Simulation summary

neutral Mg atom interacting with a neutral Ni atom in vacuum, in the lowest electronic state located / scalar-relativistic r²SCAN / HOMO level at 0.15 Å separation -3.50 eV / HOMO level at 0.2 Å separation -3.69 eV / HOMO level at 0.25 Å separation -3.57 eV / HOMO level at 0.3 Å separation -5.62 eV / HOMO level at 0.35 Å separation -5.36 eV / HOMO level at 0.4 Å separation -4.97 eV